r2SCAN+rVV10 gives a (100) slab in vacuum with 12 cation layers cleaved from bulk rock-salt ZnO (space group Fm-3m) (clean slab) (remark: not checked against measurements) a surface stress along the cell's 3.01 Å edge (positive if tensile) of 4.28 N/m, a surface stress perpendicular to the cell's 3.01 Å edge (positive if tensile) of 4.27 N/m and a magnitude of the shear surface stress along the cell's 3.01 Å edge of 0.00 N/m.